First-principles data

Task: estimate the r2SCAN+rVV10 result for a (0001)-oriented surface of CdMgCa3Sb2Te2 [R3m].
Answer: surface energy γ 0.66 J m-2

Task: estimate the r²SCAN result for a (001)-oriented surface of Ir4TaGe [Cm].
Answer: surface energy γ 0.64 J m-2

Q: What does r2SCAN+U+rVV10 give for a (10-1)-oriented surface of V2Pd2K2OS7 [P21] (remark: perhaps lowered by a distortion)?
A: The surface energy γ is 0.84 J m-2.

Task: estimate the r²SCAN result for a (10-10)-oriented surface of Mo2Nb3Si3C [P63/mcm].
Answer: surface energy γ 2.36 J m-2

Task: estimate the r²SCAN result for a (001)-oriented surface of Nb2GaO5 [P21/m].
Answer: surface energy γ 0.13 J m-2

Q: What does r²SCAN give for a (112)-oriented surface of MoRbSbO6 [Ima2]?
A: The surface energy γ is 0.85 J m-2.

Q: What does r²SCAN give for a (010)-oriented surface of Au4Pt7Mg3 [Cmmm]?
A: The surface energy γ is 0.95 J m-2.

Task: estimate the r²SCAN result for a (20-1)-oriented surface of Hf4AsN4Te [P2/m].
Answer: surface energy γ 0.92 J m-2

Q: What does r²SCAN give for a (110)-oriented surface of α-VAgO3 [C2/c]?
A: The surface energy γ is 0.42 J m-2.

Task: estimate the r²SCAN result for a (101)-oriented surface of SnGaScBa2O3 [P4/nmm].
Answer: surface energy γ 0.66 J m-2

Task: estimate the r2SCAN+rVV10 result for a (01-12)-oriented surface of IrSrBa [R-3m].
Answer: surface energy γ 0.57 J m-2

Q: What does r²SCAN give for the (20-1) surface of Pd5Ge2 [C2/c]?
A: The surface energy γ is 1.29 J m-2.

Task: estimate the r²SCAN result for the (113) surface of TaMo5N9 [Cm].
Answer: surface energy γ 2.16 J m-2

Task: estimate the r2SCAN+rVV10 result for the (10-11) surface of CsBiO2 [R-3].
Answer: surface energy γ 0.30 J m-2

Task: estimate the r²SCAN result for a (10-12)-oriented surface of TaHfCN [P63mc].
Answer: surface energy γ 2.63 J m-2

Task: estimate the r²SCAN result for the (1-10) surface of Th2U2Hf5P10 [P-1].
Answer: surface energy γ 1.14 J m-2